In2Ga3As4Sb [Cm]
functional: PBE
atomic volume: 27.5 Å³ per atom

InGa4As5 [I-4]
functional: PET-MAD-S 1.6+D3(BJ) (machine-learned potential)
atomic volume: 23.5 Å³ per atom

MoB4 [Immm]
functional: PBEsol
atomic volume: 8.4 Å³ per atom

Bi2AlGaO6 [R3]
functional: r²SCAN+rVV10
atomic volume: 11.5 Å³ per atom